| Formula | Space group | Case | Functional | First-shell Ni bond distance (max.) [Å] | Volume change [%] |
|---|---|---|---|---|---|
| Ni3S | C2/m | at 15 GPa | r²SCAN | 2.543 | -7.451 |